HSE06 + spin-orbit coupling run on YAuPb in F-43m, electrons finished: Seebeck coefficient at 300 K (doping 1e+18 per cm³) = -31 μV/K, Seebeck coefficient at 300 K (doping 1e+19 per cm³) = -36 μV/K, Seebeck coefficient at 300 K (doping 1e+20 per cm³) = -65 μV/K, Seebeck coefficient at 300 K (doping 1e+21 per cm³) = -35 μV/K
DFT-r2SCAN run on La4SrSi3O13 in P6_3 finished: strongest infrared line = 917 cm-1, strongest infrared line's intensity = 4699 km/mol, total infrared intensity = 16636 km/mol, highest polar longitudinal frequency = 995 cm-1